DFT results

ordered ZnTe0.5Se0.5 in P-4m2
functional: an optimally tuned hybrid (PBE-based, with a spin-orbit correction)
calculated band gap indirectness (E_dir − Eg) from the optimally tuned hybrid: 0.00 eV

Sr2SbBr in R-3m
functional: r2SCAN+rVV10
bulk modulus B: 26 GPa